Computed values

- TiTaNbC3 in Pm, +1.5% shear strain between [001] and [100]: WC density of states within about 0.4 eV of the Fermi energy 0.327 states/eV per atom
- NiCuSn2 in P-3m1: WC density of states within about 0.4 eV of the Fermi energy 0.396 states/eV per atom
- Co6MnO8 in R-3m: PBEsol density of states within about 0.4 eV of the Fermi energy 1.026 states/eV per atom, electron spin polarization in an energy window around EF 2.57 %, largest on-site spin moment 2.770 μB
- Zr10Al3Sb3 in P-62m, -2.4% (0001) biaxial strain: AM05 density of states within about 0.4 eV of the Fermi energy 0.654 states/eV per atom